First-principles data

compound & space group & system & functional & remark & highest zone-center phonon [cm-1] \\
\hline
wurtz-stannite Cu2MgSe4Si & - & - & DFT-PBEsol & without LO-TO splitting & 410 \\
CdS4W & I4_1/a & - & vdW-DF2 & doubtful: it relaxed to a cell whose proportions differ from the given one's by over 8%; without LO-TO splitting & 444 \\
F6Tl2V & Fm-3m & - & DFT-PBEsol & without LO-TO splitting & 580 \\
PbTa2 & I4/mmm & (110) in-plane biaxial strain of -3.6% & DFT-PBEsol & without LO-TO splitting & 187 \\
BeCd3S2Te2 & R3m & - & DFT-PBEsol & without LO-TO splitting & 574 \\
CdAs2 (cadmium diarsenide) & Pna2_1 & - & DFT-r2SCAN & without LO-TO splitting & 263 \\
Al2CaRu & P4/mmm & - & PET-OMAD-S (machine-learned potential) & without LO-TO splitting & 373 \\
Rh2TaZn & I4/mmm & - & PET-OMat-S (machine-learned potential) & without LO-TO splitting & 201 \\